Computed values

r²SCAN+D3(BJ) predicts that VSCl in C2/m (remark: doubtful) has a G$_{Hill}$ of 20.33 GPa, a VRH Young's modulus of 51.23 GPa and a Poisson's ratio ν$_{H}$ in the Hill approximation of 0.260.
DFT (LDA) predicts that monoclinic Ge$_{3}$PbSi$_{3}$Sn in No. 6 has a G$_{Hill}$ of 45.52 GPa, a VRH Young's modulus of 111.7 GPa, a highest zone-center phonon frequency of the computed cell of 371.0 cm^-1, a Poisson's ratio ν$_{H}$ in the Hill approximation of 0.226, a polycrystalline longitudinal elastic wave velocity v$_{l}$ of 4.852 km s⁻¹ and a polycrystalline shear wave velocity of 2.886 km s⁻¹.
PET-OMat-S (machine-learned potential) predicts that monoclinic Al$_{2}$As$_{2}$GaP in No. 8 has a G$_{Hill}$ of 41.69 GPa, a VRH Young's modulus of 104.2 GPa, a Poisson's ratio ν$_{H}$ in the Hill approximation of 0.249, an empirical Vickers hardness estimate of 6.296 GPa, a polycrystalline longitudinal elastic wave velocity v$_{l}$ of 5.793 km s⁻¹ and a polycrystalline shear wave velocity of 3.347 km s⁻¹.
MACE-MPA-0 (machine-learned potential) predicts that rhombohedral CdPb$_{3}$S$_{2}$Se$_{2}$ in No. 166 has a G$_{Hill}$ of 14.59 GPa, a VRH Young's modulus of 39.95 GPa, a single-crystal elastic constant C11 of 63.00 GPa, a single-crystal elastic constant C12 of 46.30 GPa, a single-crystal elastic constant C13 of 40.93 GPa and a single-crystal elastic constant C33 of 74.88 GPa.
DFT-PBEsol gives orthorhombic As$_{2}$In$_{5}$P$_{2}$Sb in No. 44 a G$_{Hill}$ of 27.04 GPa, a VRH Young's modulus of 69.89 GPa, a Poisson's ratio ν$_{H}$ in the Hill approximation of 0.292, an empirical Vickers hardness estimate of 4.083 GPa, a polycrystalline longitudinal elastic wave velocity v$_{l}$ of 4.150 km s⁻¹ and a polycrystalline shear wave velocity of 2.248 km s⁻¹.
DFT-PBEsol gives LuK2RbBr6 in R3, rhombohedral a G$_{Hill}$ of 4.50 GPa, a VRH Young's modulus of 12.16 GPa, a single-crystal elastic constant C11 of 21.77 GPa, a single-crystal elastic constant C12 of 13.71 GPa, a single-crystal elastic constant C13 of 10.39 GPa and a single-crystal elastic constant C33 of 14.50 GPa.
MACE-MPA-0 (machine-learned potential) gives Ca4YScTe6 in C2/m a G$_{Hill}$ of 25.82 GPa, a VRH Young's modulus of 63.85 GPa, a Poisson's ratio ν$_{H}$ in the Hill approximation of 0.237, a polycrystalline longitudinal elastic wave velocity v$_{l}$ of 3.945 km s⁻¹, a polycrystalline shear wave velocity of 2.317 km s⁻¹ and a Debye temperature (elastic) of 244.8 K.
SOGGA gives RbVOCl4 in C2 a G$_{Hill}$ of 4.76 GPa, a VRH Young's modulus of 12.03 GPa, a highest zone-center phonon frequency of the computed cell of 1055 cm^-1, a Poisson's ratio ν$_{H}$ in the Hill approximation of 0.265, a polycrystalline longitudinal elastic wave velocity v$_{l}$ of 2.298 km s⁻¹ and a polycrystalline shear wave velocity of 1.300 km s⁻¹.
DFT-PBEsol predicts that MgSc2ZrO6 in R3 has a G$_{Hill}$ of 78.26 GPa, a VRH Young's modulus of 203.4 GPa, a single-crystal elastic constant C11 of 300.6 GPa, a single-crystal elastic constant C12 of 145.7 GPa and a single-crystal elastic constant C13 of 102.3 GPa.
rigid-ion Morse (force field) predicts that monoclinic Ge$_{3}$O$_{8}$Zn$_{2}$ in No. 12 has a G$_{Hill}$ of 62.40 GPa, a VRH Young's modulus of 166.2 GPa, a Poisson's ratio ν$_{H}$ in the Hill approximation of 0.332, a polycrystalline longitudinal elastic wave velocity v$_{l}$ of 6.506 km s⁻¹, a polycrystalline shear wave velocity of 3.264 km s⁻¹ and a Debye temperature (elastic) of 499.4 K.
PET-MAD-S 1.6 (machine-learned potential) predicts that tetragonal potassium calcium antimonide KCaSb in No. 129 has a G$_{Hill}$ of 10.98 GPa, a VRH Young's modulus of 27.76 GPa, a single-crystal elastic constant C11 of 41.95 GPa, a single-crystal elastic constant C12 of 2.13 GPa, a single-crystal elastic constant C13 of 14.09 GPa and a single-crystal elastic constant C33 of 31.78 GPa.
PET-OMat-S (machine-learned potential) gives orthorhombic Ti-Ir-Al compound Ti$_{2}$IrAl$_{5}$ in No. 21 a G$_{Hill}$ of 58.33 GPa, a VRH Young's modulus of 151.3 GPa, a Poisson's ratio ν$_{H}$ in the Hill approximation of 0.297, a polycrystalline longitudinal elastic wave velocity v$_{l}$ of 5.958 km s⁻¹, a polycrystalline shear wave velocity of 3.204 km s⁻¹ and a Debye temperature (elastic) of 427.6 K.
SevenNet-l3i5 (machine-learned potential) predicts that tetragonal magnesium calcium oxide MgCa$_{4}$O$_{5}$ in No. 87 has a G$_{Hill}$ of 71.26 GPa, a VRH Young's modulus of 174.8 GPa, a single-crystal elastic constant C11 of 201.7 GPa, a single-crystal elastic constant C12 of 60.90 GPa, a single-crystal elastic constant C13 of 60.04 GPa and a single-crystal elastic constant C33 of 193.2 GPa.
SevenNet-l3i5 (machine-learned potential) predicts that cubic Mg-Lu-Ag compound Mg$_{2}$LuAg in No. 216 has a G$_{Hill}$ of 20.07 GPa, a VRH Young's modulus of 53.36 GPa, a single-crystal elastic constant C11 of 65.12 GPa, a single-crystal elastic constant C12 of 45.63 GPa, a single-crystal elastic constant C44 of 32.42 GPa and a Poisson's ratio ν$_{H}$ in the Hill approximation of 0.329.
PET-OMat-S+D3(BJ) (machine-learned potential) gives monoclinic barium selenide BaSe$_{3}$ in No. 12 a G$_{Hill}$ of 21.18 GPa, a VRH Young's modulus of 54.08 GPa, a ΔE (vs. P$\bar{4}$21m phase) of 13.96 meV per atom, a Poisson's ratio ν$_{H}$ in the Hill approximation of 0.277, a polycrystalline longitudinal elastic wave velocity v$_{l}$ of 3.569 km s⁻¹ and a polycrystalline shear wave velocity of 1.983 km s⁻¹.
PET-OMat-S (machine-learned potential) predicts that trigonal strontium lead vanadium oxide SrPbV$_{2}$O$_{8}$ in No. 147 has a G$_{Hill}$ of 11.65 GPa, a VRH Young's modulus of 32.64 GPa, a single-crystal elastic constant C11 of 89.74 GPa, a single-crystal elastic constant C12 of 41.62 GPa, a single-crystal elastic constant C13 of 35.82 GPa and a single-crystal elastic constant C33 of 86.61 GPa.
PET-OMAD-S+D3(BJ) (machine-learned potential) predicts that tetragonal lutetium gallium nitride LuGa$_{4}$N$_{5}$ in No. 87 has a G$_{Hill}$ of 135.2 GPa, a VRH Young's modulus of 337.4 GPa, a single-crystal elastic constant C11 of 414.6 GPa, a single-crystal elastic constant C12 of 154.5 GPa, a single-crystal elastic constant C13 of 144.0 GPa and a single-crystal elastic constant C33 of 312.6 GPa.
SevenNet-l3i5 (machine-learned potential) predicts that monoclinic Zr-Ti-Ta compound ZrTiTa$_{10}$ in No. 12 has a G$_{Hill}$ of 17.32 GPa, a VRH Young's modulus of 50.28 GPa, a highest zone-center phonon frequency of the computed cell of 199.6 cm^-1, a mixing enthalpy with respect to Cmmm TiTa$_{5}$ and Cmmm ZrTa$_{5}$ of 1.913 meV per atom, a Poisson's ratio ν$_{H}$ in the Hill approximation of 0.452 and a polycrystalline longitudinal elastic wave velocity v$_{l}$ of 3.671 km s⁻¹.
DFT-HSE06 gives orthorhombic barium strontium oxide Ba$_{3}$SrO$_{8}$ in No. 44 a G$_{Hill}$ of 14.82 GPa, a VRH Young's modulus of 40.70 GPa, a highest zone-center phonon frequency of the computed cell of 952.3 cm^-1, a Poisson's ratio ν$_{H}$ in the Hill approximation of 0.373, a polycrystalline longitudinal elastic wave velocity v$_{l}$ of 4.114 km s⁻¹ and a polycrystalline shear wave velocity of 1.850 km s⁻¹.
DFT-PBEsol gives tetragonal BaFMgN in No. 129 a G$_{Hill}$ of 22.66 GPa, a VRH Young's modulus of 61.03 GPa, a single-crystal elastic constant C11 of 136.0 GPa, a single-crystal elastic constant C12 of 22.97 GPa and a single-crystal elastic constant C13 of 38.77 GPa.
PET-OMat-S (machine-learned potential) predicts that orthorhombic AgSSb in No. 62 has a G$_{Hill}$ of 10.99 GPa, a VRH Young's modulus of 30.15 GPa, a Poisson's ratio ν$_{H}$ in the Hill approximation of 0.372, a polycrystalline longitudinal elastic wave velocity v$_{l}$ of 3.205 km s⁻¹, a polycrystalline shear wave velocity of 1.446 km s⁻¹ and a Debye temperature (elastic) of 160.7 K.
PET-OMat-S (machine-learned potential) gives tetragonal tin cadmium telluride Sn$_{4}$CdTe$_{5}$ in No. 87 a G$_{Hill}$ of 18.65 GPa, a VRH Young's modulus of 48.43 GPa, a Poisson's ratio ν$_{H}$ in the Hill approximation of 0.298, a polycrystalline longitudinal elastic wave velocity v$_{l}$ of 3.200 km s⁻¹, a polycrystalline shear wave velocity of 1.715 km s⁻¹ and a Debye temperature (elastic) of 179.4 K.
DFT-PBEsol gives rhombohedral CdClLiSe in No. 160 a G$_{Hill}$ of 10.28 GPa, a VRH Young's modulus of 27.75 GPa, a single-crystal elastic constant C11 of 56.58 GPa, a single-crystal elastic constant C12 of 29.65 GPa and a single-crystal elastic constant C13 of 18.61 GPa.
PET-OMAD-S (machine-learned potential) predicts that hexagonal molybdenum zinc carbide Mo$_{2}$ZnC in No. 187 has a G$_{Hill}$ of 97.48 GPa, a VRH Young's modulus of 251.8 GPa, a single-crystal elastic constant C11 of 336.4 GPa, a single-crystal elastic constant C12 of 178.2 GPa, a single-crystal elastic constant C13 of 109.7 GPa and a single-crystal elastic constant C33 of 350.7 GPa.
SevenNet-0 (machine-learned potential) predicts that monoclinic B$_{2}$Ba$_{2}$O$_{6}$Sr in No. 12 has a G$_{Hill}$ of 29.82 GPa, a VRH Young's modulus of 77.94 GPa, a Poisson's ratio ν$_{H}$ in the Hill approximation of 0.307, a polycrystalline longitudinal elastic wave velocity v$_{l}$ of 4.745 km s⁻¹, a polycrystalline shear wave velocity of 2.504 km s⁻¹ and a Debye temperature (elastic) of 336.2 K.
DFT-HSE06 predicts that monoclinic GeMg$_{2}$Pt$_{2}$Si$_{3}$Sr$_{2}$ in No. 5 has a G$_{Hill}$ of 53.79 GPa, a VRH Young's modulus of 132.6 GPa, a Poisson's ratio ν$_{H}$ in the Hill approximation of 0.232, a polycrystalline longitudinal elastic wave velocity v$_{l}$ of 4.863 km s⁻¹, a polycrystalline shear wave velocity of 2.871 km s⁻¹ and a Debye temperature (elastic) of 351.2 K.
PET-MAD-S 1.6 (machine-learned potential) gives hexagonal potassium silver telluride KAgTe in No. 187 a G$_{Hill}$ of 14.79 GPa, a VRH Young's modulus of 37.53 GPa, a single-crystal elastic constant C11 of 75.30 GPa, a single-crystal elastic constant C12 of 35.11 GPa, a single-crystal elastic constant C13 of 6.44 GPa and a single-crystal elastic constant C33 of 31.94 GPa.
GAM gives cubic Zr-Ag-In compound ZrAgIn in No. 216 a G$_{Hill}$ of 27.16 GPa, a VRH Young's modulus of 72.50 GPa, a single-crystal elastic constant C11 of 93.79 GPa, a single-crystal elastic constant C12 of 62.68 GPa, a single-crystal elastic constant C44 of 39.44 GPa and a Poisson's ratio ν$_{H}$ in the Hill approximation of 0.335.
PET-OMAD-S (machine-learned potential) predicts that BaAuZn2 in R-3m has a G$_{Hill}$ of 14.48 GPa, a VRH Young's modulus of 39.62 GPa, a single-crystal elastic constant C11 of 101.3 GPa, a single-crystal elastic constant C12 of 57.79 GPa, a single-crystal elastic constant C13 of 22.63 GPa and a single-crystal elastic constant C33 of 65.83 GPa.
SevenNet-0 (machine-learned potential) predicts that trigonal Hf$_{6}$N$_{2}$O in No. 162 has a G$_{Hill}$ of 49.31 GPa, a VRH Young's modulus of 135.7 GPa, a single-crystal elastic constant C11 of 269.0 GPa, a single-crystal elastic constant C12 of 139.7 GPa, a single-crystal elastic constant C13 of 143.5 GPa and a single-crystal elastic constant C33 of 244.2 GPa.
rVV10 gives HHgCl3 in P-1 a G$_{Hill}$ of 4.95 GPa, a VRH Young's modulus of 13.08 GPa and a Poisson's ratio ν$_{H}$ in the Hill approximation of 0.322.
PET-OMat-S (machine-learned potential) predicts that triclinic Hf-Ta-Rh compound HfTaRh$_{2}$ in No. 2 has a G$_{Hill}$ of 53.42 GPa, a VRH Young's modulus of 146.9 GPa, a highest zone-center phonon frequency of the computed cell of 198.0 cm^-1, a Poisson's ratio ν$_{H}$ in the Hill approximation of 0.375, a polycrystalline longitudinal elastic wave velocity v$_{l}$ of 4.410 km s⁻¹ and a polycrystalline shear wave velocity of 1.973 km s⁻¹.